Crystal & Space group & Case & Theory & Remark & Volume [Å³ per atom] \\
\hline
FeCoPt2B4 & #6 & - & SevenNet-0 (machine-learned potential) & doubtful: it relaxed to a cell whose proportions differ from the given one's by over 8% & 9.7 \\
NiPdGeSi & #6 & superlattice with 1/1 periodicity & PET-OMat-S (machine-learned potential) & - & 14.4 \\
CuAu-ordered Ga2AsP & - & superlattice with 1/1 periodicity & r²SCAN & - & 21.7 \\
CoRhNi2Cu2 & #156 & superlattice with 2/2 periodicity & PET-OMat-S (machine-learned potential) & - & 11.9 \\